First-principles data

With PBEsol + SOC, we obtain for hafnium silicon selenide (P4/nmm, tetragonal) an electron–phonon coupling constant λ of 0.14, a percentage of the electron-phonon coupling constant λ from the three lowest branches of 21 %, a superconducting T_c of 0.00 K, an anisotropic T_c of 0.00 K, a renormalized Sommerfeld coefficient γ_0(1 + λ_ep) of 1.1 mJ/(K² mol of formula units) and a DOS at E_F summed over both spin channels of 0.14 per eV per atom.